[PBEsol on r2SCAN+rVV10 geometries] shorted KNbO₃-based FeCAP (P4mm phase, (001) orientation) with Ir(001) electrodes, film of 16 cation planes, NbO₂ (bottom) and KO (top) terminations, fcc Ir electrodes coherently strained to the film, sharp interfaces, monodomain, spontaneously switched from P down to P up (remark: the same calculation in HSE06 missed its lab check; sensitive to the k-mesh; a band edge is near the Fermi level in r2SCAN+rVV10, so carriers may spill into the film): electron SBH at the interface on the tail side of the polarization vector = 0.11 eV, electron SBH at the interface on the head side of the polarization vector = -0.16 eV, hole barrier Φ_h at the interface with negative bound polarization charge = 1.44 eV, hole SBH at the interface on the head side of the polarization vector = 1.71 eV
[HSE06 band edges on the r2SCAN+rVV10 line-up] shorted BaTiO₃-based FeCAP (P4mm phase, (001) orientation) with Cr(001) electrodes, 16 cation planes thick, ending in TiO2 below and BaO above, bcc Cr strained to fit the film, abrupt single-domain model, polarized away from the top interface (remark: this method missed its lab check; carriers spilled into the film in r2SCAN+rVV10, so barriers and fields reflect a pinned band edge, not the interface; electrons in the film probably pin an interface's barrier): electron SBH at the interface on the tail side of the polarization vector = -0.05 eV, electron SBH at the interface on the head side of the polarization vector = 0.40 eV, hole barrier Φ_h at the interface with negative bound polarization charge = 3.39 eV, hole SBH at the interface on the head side of the polarization vector = 2.94 eV
[TASK on r2SCAN+rVV10 geometries] wurtzite Al₀.₆₇Sc₀.₃₃N(0001) capacitor with short-circuited Mo(110) electrodes, 8 cation planes thick, ordered alloy with zigzag chains of the rarer cation, bcc Mo strained to fit the film, abrupt single-domain model, with Nb in place of the metal of the electrode's first plane at its top interface, polarized toward the top interface (remark: the same calculation in HSE06 missed its lab check): electron SBH at the interface on the tail side of the polarization vector = 1.38 eV, electron SBH at the interface on the head side of the polarization vector = 1.71 eV, hole barrier Φ_h at the interface with negative bound polarization charge = 2.60 eV, hole SBH at the interface on the head side of the polarization vector = 2.27 eV
[HSE06 band edges on the r2SCAN+rVV10 line-up] a shorted capacitor of polar (Pca21) Hf0.5Zr0.5O2 (001) between Si-ended CoSi2(001) electrodes, 8 cation planes thick, ordered alloy, fluorite-type CoSi2 strained to fit the film, abrupt single-domain model, polarization counted from cubic fluorite, with 1/2 H added for each outermost cation at its top interface, polarized toward the top interface (remark: this method missed its lab check; the electrode is strained by up to 5.1%): electron SBH at the interface on the tail side of the polarization vector = 1.89 eV, electron SBH at the interface on the head side of the polarization vector = 1.40 eV, hole barrier Φ_h at the interface with negative bound polarization charge = 3.86 eV, hole SBH at the interface on the head side of the polarization vector = 4.34 eV
[spin-polarized r2SCAN+rVV10 on geometries relaxed without spin] short-circuited stack of SrO-terminated SrRuO₃(001) bottom electrode, tetragonal P4mm PbTiO₃ (001) film and Pd(001) top electrode, 17 cation planes thick, ending in TiO2, cubic perovskite SrRuO3 and fcc Pd strained to fit the film, abrupt single-domain model, polarized toward the top interface (remark: the same calculation in HSE06 missed its lab check; sensitive to spin; a band edge is near the Fermi level in r2SCAN+rVV10, so carriers may spill into the film): electron SBH at the interface on the tail side of the polarization vector = 1.29 eV, electron SBH at the interface on the head side of the polarization vector = 0.01 eV, hole barrier Φ_h at the interface with negative bound polarization charge = 0.62 eV, hole SBH at the interface on the head side of the polarization vector = 1.91 eV
[PBEsol with a finer k-mesh on r2SCAN+rVV10 geometries] shorted capacitor of tetragonal (P4mm) BaTiO3 (001) between Ru(0001) electrodes, 11 cation planes thick, ending in TiO2, hcp Ru strained to fit the film, abrupt single-domain model (remark: the same calculation in HSE06 missed its lab check; carriers spilled into the film in r2SCAN+rVV10, so barriers and fields reflect a pinned band edge, not the interface): electron SBH at the interface on the tail side of the polarization vector = -0.02 eV, electron SBH at the interface on the head side of the polarization vector = -0.29 eV, hole barrier Φ_h at the interface with negative bound polarization charge = 1.81 eV, hole SBH at the interface on the head side of the polarization vector = 2.08 eV
[LDA on r2SCAN+rVV10 geometries] shorted capacitor of polar (Pca21) Hf0.5Zr0.5O2 (001) on Ti-ended TiN(111) and under Al(111), 8 cation planes thick, ordered alloy, rock-salt TiN and fcc Al strained to fit the film, abrupt single-domain model, polarization counted from cubic fluorite, polarized away from the top interface (remark: the same calculation in HSE06 missed its lab check; the top electrode is strained by up to 6.9%; an electrode reconstructed; the film became distorted at an interface): electron SBH at the interface on the tail side of the polarization vector = 1.02 eV, electron SBH at the interface on the head side of the polarization vector = 0.28 eV, hole barrier Φ_h at the interface with negative bound polarization charge = 2.91 eV, hole SBH at the interface on the head side of the polarization vector = 3.65 eV
[HSE06 band edges on the r2SCAN+rVV10 line-up] short-circuit capacitor model of (001) HfO₂ in the monoclinic P21/c structure, contacted on both sides by IrO₂(100) with O termination, 8 cation planes thick, clamped to the polar phase's lattice, twofold axis a along the polar phase's long axis, rutile IrO2 strained to fit the film, abrupt single-domain model (remark: this method missed its lab check; the electrode is strained by up to 5.1%; an electrode reconstructed): electron barrier height averaged over both interfaces = 3.12 eV, two-interface average hole barrier Φ_h = 2.63 eV
[r2SCAN+rVV10] wurtzite Zn₀.₆₇Mg₀.₃₃O(0001) sandwiched between short-circuited B-terminated TiB₂(0001) electrodes, monodomain layer 8 cation planes thick, lower-fraction cation ordered into zigzag chains, abrupt junctions, TiB₂ (AlB₂ prototype) strained to be commensurate with the layer (remark: the same calculation in HSE06 missed its lab check; the electrode is strained by up to 7.3%; an electrode reconstructed; carriers spilled into the film in r2SCAN+rVV10, so barriers and fields reflect a pinned band edge, not the interface): electron SBH at the interface on the tail side of the polarization vector = -1.11 eV, electron SBH at the interface on the head side of the polarization vector = 1.27 eV, hole barrier Φ_h at the interface with negative bound polarization charge = 3.22 eV, hole SBH at the interface on the head side of the polarization vector = 0.84 eV
[RPBE on r2SCAN+rVV10 geometries] Ir(111)/Pca2_1-Hf₀.₅Zr₀.₅O₂(111)/Ir(111) junction in short circuit, 6 cation planes thick, ordered alloy, fcc Ir strained to fit the film, abrupt single-domain model, polarization counted from cubic fluorite, with 1 O added for each outermost cation at its top interface, polarized away from the top interface (remark: the same calculation in HSE06 missed its lab check): electron SBH at the interface on the tail side of the polarization vector = 2.91 eV, electron SBH at the interface on the head side of the polarization vector = 2.10 eV, hole barrier Φ_h at the interface with negative bound polarization charge = 1.15 eV, hole SBH at the interface on the head side of the polarization vector = 1.96 eV
[r2SCAN+rVV10] a shorted capacitor of polar (Pca21) Hf0.5Zr0.5O2 (001) between Ti-ended TiN(111) electrodes, 8 cation planes thick, ordered alloy, rock-salt TiN strained to fit the film, abrupt single-domain model, polarization counted from cubic fluorite, with 1/6 O added for each outermost cation at its top interface, polarized away from the top interface (remark: the same calculation in HSE06 missed its lab check; the film became distorted at an interface): electron SBH at the interface on the head side of the polarization vector = 0.39 eV
[PBEsol on r2SCAN+rVV10 geometries] ferroelectric o-phase (Pca21) ZrO₂ (001) layer between two grounded Mo (110) contacts, t = 10 cation planes, Mo (bcc) strained to film, abrupt, single-domain, P relative to Fm-3m fluorite (remark: the same calculation in HSE06 missed its lab check): electron SBH at the interface on the tail side of the polarization vector = 1.20 eV, electron SBH at the interface on the head side of the polarization vector = 1.17 eV, hole barrier Φ_h at the interface with negative bound polarization charge = 2.64 eV, hole SBH at the interface on the head side of the polarization vector = 2.67 eV
[TASK on r2SCAN+rVV10 geometries] shorted capacitor of monoclinic (P21/c) Hf0.5Zr0.5O2 (001) between RuAl(110) electrodes, 8 cation planes thick, ordered alloy, clamped to the polar phase's lattice, twofold axis a along the polar phase's long axis, CsCl-type RuAl strained to fit the film, abrupt single-domain model (remark: the same calculation in HSE06 missed its lab check): electron barrier height averaged over both interfaces = 1.63 eV, two-interface average hole barrier Φ_h = 3.52 eV
[HSE06 band edges on the r2SCAN+rVV10 line-up] short-circuited TaN(111)/Hf₀.₅Zr₀.₅O₂(001)/TaN(111) capacitor with a polar Pca2_1 film and Ta-terminated electrodes, single-domain ordered alloy with 8 cation layers, abrupt contacts to rock-salt TaN strained to the film's lattice, zero of polarization at cubic fluorite, polarized toward the top contact, where 1/2 N is added per outermost cation (remark: this method missed its lab check; an electrode reconstructed; the film became distorted at an interface): electron SBH at the interface on the tail side of the polarization vector = 1.51 eV, electron SBH at the interface on the head side of the polarization vector = 1.41 eV, hole barrier Φ_h at the interface with negative bound polarization charge = 4.24 eV, hole SBH at the interface on the head side of the polarization vector = 4.34 eV
[PBEsol on r2SCAN+rVV10 geometries] ferroelectric o-phase (Pca21) Hf₀.₅Zr₀.₅O₂ (111) layer between two grounded Ru (0001) contacts, 6 cation planes thick, ordered alloy, hcp Ru strained to fit the film, abrupt single-domain model, polarization counted from cubic fluorite, with Hf in place of all the outermost cations at its top interface, polarized toward the top interface (remark: the same calculation in HSE06 missed its lab check): electron SBH at the interface on the tail side of the polarization vector = 1.55 eV, electron SBH at the interface on the head side of the polarization vector = 1.64 eV, hole barrier Φ_h at the interface with negative bound polarization charge = 2.46 eV, hole SBH at the interface on the head side of the polarization vector = 2.37 eV
[LDA on r2SCAN+rVV10 geometries] a shorted capacitor of polar (Pca21) HfO2 (001) between Mo(110) electrodes, 8 cation planes thick, bcc Mo strained to fit the film, abrupt single-domain model, polarization counted from cubic fluorite, with 1/2 O added and 1/2 H added for each outermost cation at its top interface, polarized away from the top interface (remark: the same calculation in HSE06 missed its lab check): electron SBH at the interface on the tail side of the polarization vector = 1.56 eV, electron SBH at the interface on the head side of the polarization vector = 1.99 eV, hole barrier Φ_h at the interface with negative bound polarization charge = 2.75 eV, hole SBH at the interface on the head side of the polarization vector = 2.32 eV
[RPBE on r2SCAN+rVV10 geometries] wurtzite Zn₀.₆₇Mg₀.₃₃O(0001) sandwiched between short-circuited W-terminated WN(0001) electrodes, 8 cation layers, ordered alloy with the minority cation in zigzag chains, NiAs-structure WN electrodes strained to the film's in-plane lattice, single domain (remark: the same calculation in HSE06 missed its lab check; an interface reacted; carriers spilled into the film in r2SCAN+rVV10, so barriers and fields reflect a pinned band edge, not the interface): electron SBH at the interface on the tail side of the polarization vector = -0.63 eV, electron SBH at the interface on the head side of the polarization vector = -0.80 eV, hole barrier Φ_h at the interface with negative bound polarization charge = 2.46 eV, hole SBH at the interface on the head side of the polarization vector = 2.63 eV
[HSE06 band edges on the r2SCAN+rVV10 line-up] Pt(111)/Pca2_1-Hf₀.₅Zr₀.₅O₂(111)/Pt(111) junction in short circuit, 6 cation planes thick, ordered alloy, fcc Pt strained to fit the film, abrupt single-domain model, polarization counted from cubic fluorite, with 1/2 O added and 1/2 H added for each outermost cation at its top interface, polarized toward the top interface (remark: this method missed its lab check; an electrode reconstructed): electron SBH at the interface on the tail side of the polarization vector = 2.93 eV, electron SBH at the interface on the head side of the polarization vector = 3.19 eV, hole barrier Φ_h at the interface with negative bound polarization charge = 2.82 eV, hole SBH at the interface on the head side of the polarization vector = 2.56 eV
[PBEsol with a finer k-mesh on r2SCAN+rVV10 geometries] a shorted capacitor of wurtzite Al0.67Sc0.33N (0001) on Pt(111) and under Nb-ended NbN(111), 8 cation planes thick, ordered alloy with zigzag chains of the rarer cation, fcc Pt and rock-salt NbN strained to fit the film, abrupt single-domain model, polarized toward the top interface (remark: the same calculation in HSE06 missed its lab check; the top electrode is strained by up to 5.0%; a band edge is near the Fermi level in r2SCAN+rVV10, so carriers may spill into the film): electron SBH at the interface on the tail side of the polarization vector = 1.30 eV, electron SBH at the interface on the head side of the polarization vector = 0.06 eV, hole barrier Φ_h at the interface with negative bound polarization charge = 1.12 eV, hole SBH at the interface on the head side of the polarization vector = 2.36 eV
[PBEsol with a finer k-mesh on r2SCAN+rVV10 geometries] ferroelectric o-phase (Pca21) ZrO₂ (111) layer between two grounded Ru (0001) contacts, 6 cation planes thick, hcp Ru strained to fit the film, abrupt single-domain model, polarization counted from cubic fluorite, with 1/2 O removed and 1/2 F added for each outermost cation at its top interface, polarized toward the top interface (remark: the same calculation in HSE06 missed its lab check): electron SBH at the interface on the tail side of the polarization vector = 1.34 eV, electron SBH at the interface on the head side of the polarization vector = 1.46 eV, hole barrier Φ_h at the interface with negative bound polarization charge = 2.45 eV, hole SBH at the interface on the head side of the polarization vector = 2.33 eV
[LDA on r2SCAN+rVV10 geometries] a shorted capacitor of polar (Pca21) Hf0.5Zr0.5O2 (001) between W(110) electrodes, 8 cation planes thick, ordered alloy, bcc W strained to fit the film, abrupt single-domain model, polarization counted from cubic fluorite, with V in place of all the outermost cations and 1/2 O added for each outermost cation at its top interface, polarized away from the top interface (remark: the same calculation in HSE06 missed its lab check; sensitive to spin): electron SBH at the interface on the tail side of the polarization vector = 1.73 eV, electron SBH at the interface on the head side of the polarization vector = 1.67 eV, hole barrier Φ_h at the interface with negative bound polarization charge = 2.29 eV, hole SBH at the interface on the head side of the polarization vector = 2.36 eV
[PBEsol with a finer k-mesh on r2SCAN+rVV10 geometries] a shorted capacitor of wurtzite Al0.67Sc0.33N (0001) between Ti-ended TiN(111) electrodes, 8 cation planes thick, ordered alloy with zigzag chains of the rarer cation, rock-salt TiN strained to fit the film, abrupt single-domain model, with 1 N removed and 1 O added for each outermost cation at its top interface, polarized toward the top interface (remark: the same calculation in HSE06 missed its lab check; the electrode is strained by up to 5.6%; a band edge is near the Fermi level in r2SCAN+rVV10, so carriers may spill into the film): electron SBH at the interface on the tail side of the polarization vector = 0.31 eV, electron SBH at the interface on the head side of the polarization vector = -0.05 eV, hole barrier Φ_h at the interface with negative bound polarization charge = 2.32 eV, hole SBH at the interface on the head side of the polarization vector = 2.68 eV
[LDA on r2SCAN+rVV10 geometries] shorted PbTiO₃-based FeCAP (P4mm phase, (001) orientation) with Ag(001) electrodes, 16 cation layers, TiO₂ below, PbO above, fcc Ag lattice-matched to the film, abrupt interfaces, monodomain, polarization oriented toward the top interface (remark: the same calculation in HSE06 missed its lab check; the electrode is strained by up to 5.0%; sensitive to the k-mesh; a band edge is near the Fermi level in r2SCAN+rVV10, so carriers may spill into the film): electron SBH at the interface on the tail side of the polarization vector = 0.89 eV, electron SBH at the interface on the head side of the polarization vector = 0.04 eV, hole barrier Φ_h at the interface with negative bound polarization charge = 0.71 eV, hole SBH at the interface on the head side of the polarization vector = 1.55 eV
[RPBE on r2SCAN+rVV10 geometries] a shorted capacitor of wurtzite Al0.86B0.14N (0001) between Ti-ended TiN(111) electrodes, 8 cation planes thick, ordered alloy with zigzag chains of the rarer cation, rock-salt TiN strained to fit the film, single domain (remark: the same calculation in HSE06 missed its lab check; an interface reacted): electron SBH at the interface on the tail side of the polarization vector = 1.56 eV, electron SBH at the interface on the head side of the polarization vector = 1.99 eV, hole barrier Φ_h at the interface with negative bound polarization charge = 2.99 eV, hole SBH at the interface on the head side of the polarization vector = 2.56 eV